CH₃OH* → CH₃O* + H* on Rh(211) precovered with 9.4 CO/nm² (simulation cell of 1.07 nm² in the surface plane) was studied in harmonic transition-state theory on rev-vdW-DF2 (remark: this method missed its lab check on clean surfaces' barriers; the layer rearranges into a higher form than its reference, and a lower one may exist; any barrier to entering the layer is left out), where its common logarithm of the reaction probability per surface collision from the gas phase at 300 °C, layer blocking not included equals -4.7.
Within harmonic transition-state theory on rev-vdW-DF2, Ir(acac)(CO)₂* → Ir(CO)₂* + acac* on Ir(211) with 7.7 O per nm² preadsorbed (1.82 nm² cell, acac: acetylacetonate) (remark: this method missed its lab check on clean surfaces' barriers; may be too fast, as any rise to the separated fragments isn't counted) is found to have a common logarithm of the reaction probability per surface collision from the gas phase at 300 °C, layer blocking not included of -0.5.
Within harmonic transition-state theory on optB88-vdW//rev-vdW-DF2, the reaction RuOF4* → RuOF3* + F* on Ru(0001) precovered with 23.6 B per nm² (1.02 nm² cell) (remark: the same calculation in rev-vdW-DF2 missed its lab check on clean surfaces' barriers; the layer has a lower arrangement that the search missed; the search may have missed a lower arrangement of the layer; may be too fast, as any rise to the separated fragments isn't counted) is found to have a log10 of the reactive uptake coefficient per gas-surface collision at T = 300 °C of 0.0.
Within harmonic transition-state theory on optB88-vdW//rev-vdW-DF2, the surface reaction SiH₂I₂* → SiH₂I* + I* on the silicon-terminated (111) face of C54-phase TiSi₂ at an initial CH₃CH(CH₃)O coverage of 4.4 per nm² (simulation cell of 1.36 nm² in the surface plane) (remark: the same calculation in rev-vdW-DF2 missed its lab check on clean surfaces' barriers; the layer has a lower arrangement that the search missed; the surface itself rearranges; counts from the reactant's rearranged layer; the top may be too high, as its layer is in a higher form than the reactant's; the search may have missed a lower arrangement of the layer; getting through the layer probably has a higher barrier; no saddle, and the path may rise further) is found to have a common logarithm of the reaction probability per surface collision from the gas phase at 300 °C, layer blocking not included of -11.7.
Within harmonic transition-state theory on rev-vdW-DF2, the reaction SiH3N(CH3)2* → N(CH3)2* + SiH3* on Ni-terminated δ-Ni2Si(100) (axes b < a < c) precovered with 5.7 Cl per nm² (simulation cell of 1.05 nm² in the surface plane) (remark: this method missed its lab check on clean surfaces' barriers; the layer rearranges into a higher form than its reference, and a lower one may exist; may be too fast, as any rise to the separated fragments isn't counted) is found to have a common logarithm of the reaction probability per surface collision from the gas phase at 300 °C, layer blocking not included of 0.0.
Within harmonic transition-state theory on rev-vdW-DF2, AlCl₃(ad) → AlCl₂(ad) + Cl(ad) on NiAl(110) (Al/Ni-terminated) with dmap precoverage 2.4 nm⁻² (1.64 nm² cell, dmap: 1-dimethylamino-2-propoxide) (remark: this method missed its lab check on clean surfaces' barriers; the layer has a lower arrangement that the search missed; the saddle has no imaginary mode on a rigid slab; the layer rearranges into a higher form than its reference, and a lower one may exist; any barrier to entering the layer is left out; may be too fast, as any rise to the separated fragments isn't counted) is found to have a common logarithm of the reaction probability per surface collision from the gas phase at 300 °C, layer blocking not included of 0.0.
Within harmonic transition-state theory on r2SCAN+rVV10//rev-vdW-DF2, the reaction AlH3(N(CH3)3)* → AlH2(N(CH3)3)* + H* on Al-terminated Al3Ta(110) precovered with 5.7 I per nm² (simulation cell of 1.4 nm² in the surface plane) (remark: the same calculation in rev-vdW-DF2 missed its lab check on clean surfaces' barriers; the layer rearranges into a higher form than its reference, and a lower one may exist; any barrier to entering the layer is left out; may be too fast, as any rise to the separated fragments isn't counted) is found to have a common logarithm of the reaction probability per surface collision from the gas phase at 300 °C, layer blocking not included of 0.0.
Within harmonic transition-state theory on RPBE//rev-vdW-DF2, the dissociation of adsorbed HI into adsorbed H and I on Mo(110) with 4.5 preadsorbed N(CH₃)₂ per nm² (simulation cell of 1.12 nm² in the surface plane) (remark: the layer rearranges into a higher form than its reference, and a lower one may exist; any barrier to entering the layer is left out; the saddle is mainly another motion than the bond's breaking) is found to have a common logarithm of the reaction probability per surface collision from the gas phase at 300 °C, layer blocking not included of -9.7.
Within harmonic transition-state theory on r2SCAN+rVV10//rev-vdW-DF2, the reaction Al(hfac)Cl2* → AlCl2* + hfac* on Al/Cu-terminated θ-CuAl2(101) (hfac: hexafluoroacetylacetonate) (remark: the same calculation in rev-vdW-DF2 missed its lab check on barriers; DFT didn't follow the whole path) is found to have a log10 of the reactive uptake coefficient per gas-surface collision at T = 300 °C of 0.0.
Within harmonic transition-state theory on RPBE//rev-vdW-DF2, the reaction Co(CH2CHCH2)(CO)3* → Co(CH2CHCH)(CO)3* + H* on Co/Si-terminated CoSi(100) precovered with 20.5 Co per nm² (1.56 nm² cell) (remark: may include the slab's own magnetism; DFT didn't follow the whole path; may be too fast, as any rise to the separated fragments isn't counted) is found to have a log10 of the reactive uptake coefficient per gas-surface collision at T = 300 °C of -1.9.
Within harmonic transition-state theory on rev-vdW-DF2, the reaction AlH(CH3)2* → AlH(CH3)* + CH3* on Al-terminated RuAl(100) precovered with 3.1 (Cp) per nm² (1.61 nm² cell) (remark: this method missed its lab check on clean surfaces' barriers; any barrier to entering the layer is left out; no saddle, and the path may rise further) is found to have a common logarithm of the reaction probability per surface collision from the gas phase at 300 °C, layer blocking not included of -4.3.
bond scission in Rh(CH₂CHCH₂)(CO)₂* to give Rh(CO)₂* and CH₂CHCH₂* on the RhAl(110) slab terminated by Al and Rh and precovered with rhodium at 15.8 atoms/nm² (simulation cell of 1.01 nm² in the surface plane) was studied in harmonic transition-state theory on rev-vdW-DF2 (remark: this method missed its lab check on clean surfaces' barriers; the saddle is mainly another motion than the bond's breaking; may be too fast, as any rise to the separated fragments isn't counted), where its log10 of the reactive uptake coefficient per gas-surface collision at T = 300 °C equals 0.0.
the reaction Al(C2H5)3* → Al(C2H5)2* + C2H5* on Al-terminated γ-TiAl(110) precovered with 8.8 Cl per nm² (simulation cell of 1.37 nm² in the surface plane) was studied in harmonic transition-state theory on RPBE//rev-vdW-DF2 (remark: the surface itself rearranges; counts from the reactant's rearranged layer; the top may be too high, as its layer is in a higher form than the reactant's; the search may have missed a lower arrangement of the layer; may include a further rebuilding of the surface; the layer is metastable; any barrier to entering the layer is left out; may be too fast, as any rise to the separated fragments isn't counted), where its common logarithm of the reaction probability per surface collision from the gas phase at 300 °C, layer blocking not included equals -15.9.
the reaction HCl* → Cl* + H* on Ru/Si-terminated CsCl-type RuSi(110) precovered with 8.2 Cl per nm² (simulation cell of 0.97 nm² in the surface plane) was studied in harmonic transition-state theory on optB88-vdW//rev-vdW-DF2 (remark: the same calculation in rev-vdW-DF2 missed its lab check on clean surfaces' barriers; the layer has a lower arrangement that the search missed; the surface itself rearranges; the layer rearranges into a higher form than its reference, and a lower one may exist; the search may have missed a lower arrangement of the layer), where its common logarithm of the reaction probability per surface collision from the gas phase at 300 °C, layer blocking not included equals -4.7.
dissociation of adsorbed Si₂H₆ into 2 SiH₃* on Si-terminated CoSi₂(111) precovered with 6.3 CH₂CHCH₂ nm⁻² (simulation cell of 1.12 nm² in the surface plane) was studied in harmonic transition-state theory on RPBE//rev-vdW-DF2 (remark: the surface itself rearranges; the search may have missed a lower arrangement of the layer; no saddle, and the path may rise further), where its common logarithm of the reaction probability per surface collision from the gas phase at 300 °C, layer blocking not included equals -27.8.
SiCl₄* → SiCl₃* + Cl* on the Si-terminated tetragonal WSi₂(112) surface with 9.6 CO/nm² preadsorbed (simulation cell of 1.24 nm² in the surface plane) was studied in harmonic transition-state theory on r2SCAN+rVV10//rev-vdW-DF2 (remark: the same calculation in rev-vdW-DF2 missed its lab check on clean surfaces' barriers; the layer has a lower arrangement that the search missed; the barrier may be too high, as the path starts above the reactants' lowest state; the surface itself rearranges; counts from the reactant's rearranged layer; the top may be too high, as its layer is in a higher form than the reactant's; the search may have missed a lower arrangement of the layer; may include a further rebuilding of the surface; the layer is metastable; the barrier may be too low, as DFT didn't follow the whole path; may be too fast, as any rise to the separated fragments isn't counted), where its common logarithm of the reaction probability per surface collision from the gas phase at 300 °C, layer blocking not included equals -16.3.